DFT results

Compound & Case & Functional & Remark & Mean reaction energy between zero coverage and this coverage [eV] \\
\hline
clean Ni(111) surface after uptake of 1.6 Cl atoms/nm² & reaction HCl(g) → Cl(surface) + 1/2 H2(g), surface unit cell of 0.62 nm² & rev-vdW-DF2//r2SCAN+rVV10 & r2SCAN+rVV10 missed its lab check & -1.33 \\